formula; symmetry; theory; Au–neighbour distance averaged over the 2 closest atoms [Å]
triclinic Fr2Ag3Au3S4 (francium silver gold sulfide); #2; GGA-PBEsol; 2.320